Calculated properties

Formula & Case & Theory & Remark & Result \\
\hline
Mo(110), with half a layer of O in threefold hollows (2×1) & reaction aniline → NHPh* + H* (by N-H scission, with the H going to the surface's O), 1.12 nm² cell & r2SCAN+rVV10 & not checked against measurements & reaction energy to the adsorbed products relative to the separated reactants (annealed surface) -0.98 eV \\
bare ruthenium(0001) & reaction RuO4 → RuO3* + O* at a full inhibitor layer of benzotriazole (bound by benzotriazole → C6H5N3*; 1.9 per nm²), supercell area of 1.57 nm² & r2SCAN+rVV10 & not checked against measurements & energy of the adsorbed products relative to the separated reactants -4.98 eV \\